First-principles data

r²SCAN run on an O vacancy near the interface of HfO2 on GaN(0001), 3.5 Å into the amorphous HfO2 from interface 2, the N face, (000-1), of GaN against HfO2, at a site bonded to 4 Hf (remark: one site in one model; shallow levels aren't counted; includes a wider rearrangement of the stack; a nearby site is lower; a lower state of another sort isn't counted; a lower structure may be missing) finished: thermodynamically stable charge state for all Fermi levels in the GaN gap = 2 e
TASK run on C on N's site with added H near the interface of SiO2 on the polar faces of GaN, 3.9 Å into the GaN from its (0001) gallium-face interface with SiO2 (interface 1) (remark: one site in one model; shallow levels aren't counted) finished: thermodynamically stable charge state for all Fermi levels in the GaN gap = 0.00 e